## CrFeB4 (P-6m2)
PET-OMat-S (machine-learned potential) results
VRH shear modulus G: 196.7 GPa
VRH-averaged elastic modulus E: 472.1 GPa
C11: 428.8 GPa
C12: 171.5 GPa
C13: 104.5 GPa
C33: 790.1 GPa

## orthorhombic YbSi (#63), under uniaxial strain of +1.6% in the [100] direction
r²SCAN results
maximum distance from Si to its first-shell neighbors: 2.422 Å
strain averaged over the two transverse directions: -0.388 %

## monoclinic MnMoS3 (#11), cell parameters taken from TiMoS3
HSE06 results
maximum spin magnetic moment on a single atom: 3.923 μB

## tetragonal Pb2ZrNbO6 (#123), uniaxially strained by +3% along [110], zero transverse strain
SevenNet-l3i5 (machine-learned potential) results
strain energy Es: 8.960 meV atom⁻¹
axial stress under uniaxial loading (tensile positive): 6.478 GPa